Simulation summary

rev-vdW-DF2 run on InCdBiBr4Cl2 (C2) (remark: doubtful: it includes the strain energy of another functional's geometry) finished: mixing energy relative to InCdBiCl6 and InCdBiBr6 in the P312 structure = 0.336 meV/atom